optB88-vdW//r2SCAN+rVV10 run on Mo (110), bare, reaction MoO2Cl2 → MoO2Cl* + Cl* at a full inhibitor layer of trimethoxy(propyl)silane (bound by Si(nPr)(OMe)3 → SiC5H13O2* + CH2O* + ½ H2; 2.0 per nm²), in-plane cell area 1.54 nm² (remark: not checked against measurements; the inhibitors move aside, over an unknown barrier) finished: reaction energy from the separated reactants to the adsorbed products = -2.36 eV
optB88-vdW//r2SCAN+rVV10 run on clean TiN(100), reaction [C2H3O2]* + MoCp2H2 → H* + [C2H3O2]MoH(C5H5)2* (MoCp2H2 = bis(cyclopentadienyl)dihydridomolybdenum) at a full inhibitor layer of acetic acid (bound by AcOH → C2H3O2* + ½ H2; 5.6 per nm²), in-plane cell area 1.78 nm² (remark: not checked against measurements) finished: reaction energy from the separated reactants to the adsorbed products = 1.50 eV
RPBE//r2SCAN+rVV10 run on Cu (100), bare, reaction Hf(NEtMe)4 → Hf(NEtMe)3* + NEtMe* (Hf(NEtMe)4 = tetrakis(ethylmethylamido)hafnium), in-plane cell area 1.01 nm² (remark: not checked against measurements) finished: energy of the adsorbed products relative to the separated reactants, with surface annealing = 1.57 eV
r2SCAN+rVV10 run on methylated amorphous SiO2 (a model of SiOCH), with 2.8 Si-CH3 and 1.4 OH per nm², reaction OH* + EtSH → SEt* + H2O (EtSH = ethanethiol), 1.45 nm² cell (remark: not checked against measurements; one patch of a glass that a learned potential made; the slab may have a lower form) finished: reaction energy from the separated reactants to the adsorbed products = 0.02 eV, reaction energy to the fully separated products, referenced to the separated reactants = 0.39 eV, product desorption energy = 0.36 eV
RPBE//rev-vdW-DF2 run on the reaction N(CH3)2* → CH3NCH2* + H* on Al/Sc-terminated Al3Sc(111) (remark: not checked against measurements) finished: energy change of the surface reaction, each species adsorbed on its own = -0.24 eV
rev-vdW-DF2//r2SCAN+rVV10 run on amorphous TiO2 with 4.1 OH/nm², reaction [C2H5O]* + MoCl5 → Cl* + [C2H5O]MoCl4 at a full inhibitor layer of ethanol (bound by EtOH + OH* → C2H5O* + H2O; 4.1 per nm²), less one molecule per cell,, in-plane cell area 1.46 nm² (remark: not checked against measurements; one patch of a glass that a learned potential made) finished: reaction energy to the fully separated products, referenced to the separated reactants = -0.45 eV
r2SCAN+rVV10 run on phosphorus-doped oxide (PSG) with 1 P per 8 Si (Si32P4O74 cell), reaction P-O + H2O → P-OH + H-O of one molecule with one P-O bond, typical-bond average, N = 3 (remark: this method missed its lab check on reaction energies; the glass is a bond-switching model) finished: product-state energy with the free molecule plus empty glass as the zero of energy (negative = more stable) = 0.09 eV
r2SCAN+rVV10//rev-vdW-DF2 run on reaction [CH3][N]1[SiH]2[N]([CH3])[C]12[CH3]* → cyclo[C(CH3)(NCH3)N(CH3)SiH]* on Ir(111) (remark: not checked against measurements; a pose with a barely broken bond is lower; a bond is so stretched that an adsorbate may be little more than its pieces) finished: energy change of the surface reaction, each species adsorbed on its own = 0.39 eV
r2SCAN+rVV10//rev-vdW-DF2 run on cyclo[CH(SiI)CHCHCHCH]_ads → Cp_ads + SiI_ads on the Si-terminated (011) facet of RhSi (MnP prototype, cell axes b < a < c) (remark: not checked against measurements) finished: energy change of the surface reaction, each species adsorbed on its own = 0.73 eV
rev-vdW-DF2//r2SCAN+rVV10 run on otherwise H-covered 4H-SiC(0001), reaction BH2* → BH* + H* (decomposition of an adsorbed fragment; the group's H moves to a surface Si atom that is two bonds from its site) at two neighbouring top atoms (Si-BH2 and bare Si), 0.98 nm² cell (remark: not checked against measurements) finished: reaction energy (ΔE_rxn) = 0.53 eV
HSE06-D3(BJ)//r2SCAN+rVV10 run on otherwise uncovered silicon (001) surface with 2×1 periodicity, reaction Ga(C2H5)2* → GaC2H5* + H* + C2H4(g) (β-hydride elimination; the group's β H atom goes to a surface Si atom that is three or more bonds from its site) at the two atoms of one dimer (Si-Ga(C2H5)2 and Si-H), in-plane supercell area 2.36 nm² (remark: not checked against measurements; the initial surface has a lower form; the surface rearranged as it relaxed) finished: ΔE_rxn (separated products) = 0.14 eV, pre-desorption reaction energy (to adsorbed products) = -0.32 eV
optB88-vdW//rev-vdW-DF2 run on reaction Pt(CH3)2* + O* → Pt(CH2)(CH3)* + OH* on the Pt(111) surface (remark: this method puts whole depositions too far uphill) finished: energy change of the surface reaction, each species adsorbed on its own = -0.24 eV
r2SCAN+rVV10//rev-vdW-DF2 run on surface decomposition of SiH2Cl* to SiH2* + Cl* on the Si termination of TaSi2(10-12) (remark: not checked against measurements) finished: energy change of the surface reaction, each species adsorbed on its own = -0.49 eV
r2SCAN+rVV10//rev-vdW-DF2 run on the reaction AlH2F* → AlHF* + H* on Al/Rh-terminated RhAl(110) (remark: this method puts whole depositions too far uphill; a bond is so stretched that an adsorbate may be little more than its pieces) finished: energy change of the surface reaction, each species adsorbed on its own = -0.14 eV
r2SCAN+rVV10 run on organosilica glass (SiCOH) with Si:CH3 = 3:2 (model composition Si27C18O45H54), reaction Si-O + H2S → Si-SH + H-O of one molecule with one Si-O bond, at a typical Si–O–Si linkage of 139°, breaking bond 1.62 Å, target Si bonded to 4 O, leaving O to 2 Si (remark: this method missed its lab check on reaction energies; the glass is a bond-switching model) finished: product-state energy with the free molecule plus empty glass as the zero of energy (negative = more stable) = 0.67 eV
r2SCAN+rVV10 run on W(110) with 8.0 F per nm² on its terrace, etch step *WF4 + *F → WF5(g) (the W is an adatom, and takes F from the terrace), 1.13 nm² cell (remark: not checked against measurements; the open-shell product is less sure) finished: reaction energy including product desorption = 4.64 eV, desorption energy (E_des) of the gas-phase product = 4.01 eV
RPBE//rev-vdW-DF2 run on surface decomposition of CHNH* to CNH* + H* on the Si termination of CoSi2(111) (remark: not checked against measurements) finished: energy change of the surface reaction, each species adsorbed on its own = 0.32 eV
r2SCAN+rVV10//rev-vdW-DF2 run on the reaction CHCHCHCHCH* → CHCHCCHCH* + H* on Si-terminated PtSi(011) (axes b < a < c) (remark: not checked against measurements) finished: energy change of the surface reaction, each species adsorbed on its own = -0.16 eV
rev-vdW-DF2 on r2SCAN+rVV10 geometries run on amorphous SiOCN with 11% H (modelled as Si40O40N18C10H14), reaction Si-N + H2 → Si-H + H-N of one molecule with one Si-N bond, at one 1.77 Å bond picked as typical, with the attacked Si bonded to 1 O, 2 N and 1 C, and the leaving N to 3 Si at angles of 107° and 122° to the bond (remark: the same calculation in r2SCAN+rVV10 missed its lab check on reaction energies; the glass is a bond-switching model; the attacked bond doesn't fully break) finished: product-state energy with the free molecule plus empty glass as the zero of energy (negative = more stable) = 1.43 eV
r2SCAN+rVV10//rev-vdW-DF2 run on reaction AlH(CH3)2* → Al(CH3)2* + H* on Al-terminated θ-CuAl2(001) precovered with 15.7 Al per nm², slab cell with a surface area of 1.46 nm² (remark: this method puts whole depositions too far uphill) finished: energy change of the surface reaction, each species adsorbed on its own = 0.22 eV
optB88-vdW//rev-vdW-DF2 run on decomposition CH2CHCH* → CHCHCH* + H* over Ni-terminated δ-Ni2Si(100), indexed with b < a < c (remark: not checked against measurements) finished: energy change of the surface reaction, each species adsorbed on its own = 0.14 eV
r2SCAN+rVV10//rev-vdW-DF2 run on the reaction CCCCC* → CCCC* + C* on Rh(211) (remark: not checked against measurements; the slab's lower magnetic state isn't used) finished: energy change of the surface reaction, each species adsorbed on its own = -1.07 eV
rev-vdW-DF2//r2SCAN+rVV10 run on β-Si3N4(0001) with 6.0 NH2 and 6.0 NH per nm², etch step (*N)2(*NH)SiF + CH2F2(g) → (*N)2SiF2 + *NH(CH2F) (CH2F2 breaking the Si-N back bond (to *NH)), 1.50 nm² cell (remark: not checked against measurements; other bonds change too) finished: reaction energy relative to the separated reactants = 1.79 eV, best-site reaction energy, ΔE_r, with the separated reactants as the zero of energy = 1.92 eV
optB88-vdW//rev-vdW-DF2 run on reaction TiCl4* + Si* → TiCl3* + SiCl* on Si-terminated TiSi(210) (axes b < c < a) (remark: this method puts whole depositions too far uphill) finished: energy change of the surface reaction, each species adsorbed on its own = 0.09 eV
rev-vdW-DF2 run on the reaction cyclo[CH(SiH)CHCHCHCH]* → cyclo[CH(Si)CHCHCHCH]* + H* on Ni/Si-terminated NiSi(010) (axes b < a < c) (remark: not checked against measurements) finished: energy change of the surface reaction, each species adsorbed on its own = 0.36 eV
rev-vdW-DF2 run on reaction Ni(acac)* + O* → Ni(CH3C(O)CHC(CH2)O)* + OH* on Ni(111), acac: acetylacetonate (remark: this method puts whole depositions too far uphill) finished: energy change of the surface reaction, each species adsorbed on its own = -0.04 eV
rev-vdW-DF2//r2SCAN+rVV10 run on disordered RuO2 adlayer on Ru(0001) with surface OH coverage of 3.8 per nm² (model of native RuOx on Ru), reaction [C6H6N]* + Ru(tmm)(CO)3 → [C6H6N]Ru(tmm)(CO)2* + CO (Ru(tmm)(CO)3 = tricarbonyl(trimethylenemethane)ruthenium) at a full inhibitor layer of aniline (bound by aniline + OH* → C6H6N* + H2O; 3.8 per nm²), less one molecule per cell,, in-plane cell area 1.57 nm² (remark: not checked against measurements; a spectator ligand has slipped on or left its metal; its electronic state is in doubt; one patch of a glass that a learned potential made) finished: reaction energy to the fully separated products, referenced to the separated reactants = 1.68 eV
r2SCAN+rVV10//rev-vdW-DF2 run on reaction CH3NH2* → CH3NH* + H* on Si-terminated ZrSi2(021) (axes c < a < b) (remark: not checked against measurements) finished: energy change of the surface reaction, each species adsorbed on its own = -1.25 eV
ωB97M-V//r2SCAN+rVV10 run on fluorinated α-Al2O3(0001), with 15.3 F per nm², ligand transfer F* + BBr3 → Br* + BFBr2, which hands Br to a top Al atom (originally bonded to 3 O and 3 F), 1.37 nm² cell (remark: not checked against measurements; a surface atom is also pulled from its site) finished: reaction energy with products still adsorbed, relative to the separated reactants = 1.55 eV
optB88-vdW//rev-vdW-DF2 run on formation of 2 carbon adatoms from surface-bound C2 on the cobalt (0001) face (remark: not checked against measurements) finished: energy change of the surface reaction, each species adsorbed on its own = 0.31 eV
rev-vdW-DF2 run on the reaction CH2CHCHCO* + O* → CHCHCHCO* + OH* on Ru(0001) (remark: not checked against measurements) finished: energy change of the surface reaction, each species adsorbed on its own = 0.35 eV
HSE06-D3(BJ)//r2SCAN+rVV10 run on amorphous WO3 with 4.1 OH per nm² (a model of tungsten's native oxide), reaction [C2H5O]* + MoO2Cl2 → Cl* + [C2H5O]MoO2Cl at a full inhibitor layer of ethanol (bound by EtOH + OH* → C2H5O* + H2O; 3.4 per nm²), 1.46 nm² cell (remark: not checked against measurements; one patch of a glass that a learned potential made) finished: reaction energy to the fully separated products, referenced to the separated reactants = 1.24 eV